First-principles data

LDA gives CsNa2SbSe2S2 in Fmm2 a hole effective mass (harmonic mean over directions) of 1.802 m₀.